Calculated properties

PBE predicts that Mn4SiP8 (I41/a) has an a-axis lattice constant of 11.13 Å and a c-axis length of 6.452 Å.
PBE gives VW4Si10 (I4/mmm) an a-axis lattice constant of 3.210 Å, a c-axis length of 39.28 Å, a crystal density of 8.754 g/cc, an average nearest-neighbor distance of 2.584 Å, a shortest center-to-vertex distance in the W coordination polyhedron of 2.609 Å and a longest center-to-vertex distance in the W coordination polyhedron of 2.669 Å.
PBE+U gives TmNiO3 (Pnma) an a-axis lattice constant of 5.614 Å, a unit cell dimension b of 7.379 Å and a c-axis length of 5.151 Å.
PBE+D3(BJ) predicts that β-gallium(II) sulfide (P6$_3$/mmc, #194) (under biaxial strain of -1.5% in the (0001) plane) has an a-axis lattice constant of 3.533 Å, a c-axis length of 15.52 Å, a crystal density of 4.029 g/cc, an average nearest-neighbor distance of 2.325 Å, a shortest center-to-vertex distance in the S coordination polyhedron of 2.325 Å and a longest center-to-vertex distance in the S coordination polyhedron of 2.325 Å. As measured, unstrained GaS (P63/mmc) has a density of 3.86 g/cm³ (298 K). As measured, unstrained GaS (hexagonal, layered, P63/mmc) has a = 3.59, c = 15.49 Å.